{"compound": "tetragonal barium gallium silver oxide Ba₂GaAgO₄", "space_group": "P4/mmm", "system": "with the lattice vectors of Ba₂ScAgO₄", "method": "r²SCAN", "shear modulus (Hill average) [GPa]": 32.21, "Young's modulus (Hill average) [GPa]": 82.80, "elastic constant C11 [GPa]": 99.68, "elastic constant C12 [GPa]": 38.17, "elastic constant C13 [GPa]": 45.21}
{"compound": "Hf4Ga3Al", "space_group": "Pmm2", "method": "PET-OMat-S (machine-learned potential)", "volume [Å³ per atom]": 18.9}